Simulation summary

Crystal & Symmetry & System & Method & Binding energy of one added H atom [eV] & Volume that one added H atom takes up [Å³] & Change of the cell's net moment with one H atom added [μB] \\
\hline
monoclinic Gd4Te7 & P2, monoclinic & interstitial H atom & DFT (r2SCAN) & -0.83 & 1.0 & 0.09 \\